formula  functional  remark  result
reaction SiN(CH3)2* → N(CH3)2* + Si* on Si-terminated MnP-type RhSi(011) (axes b < a < c)  r²SCAN+rVV10//rev-vdW-DF2  the same calculation in rev-vdW-DF2 missed its lab check  forward activation barrier from the adsorbed reactant 0.14 eV
CsCl-type YAl  PBEsol + Boltzmann transport with electron-phonon scattering  the same calculation in r2SCAN missed its lab check; the phonons aren't converged  electron-phonon resistivity ρe-ph at T = 295 K 20.7 μΩ-cm; phonon-limited electron mean free path at 295 K, calculated as ρλ divided by the phonon-limited resistivity 11.2 nm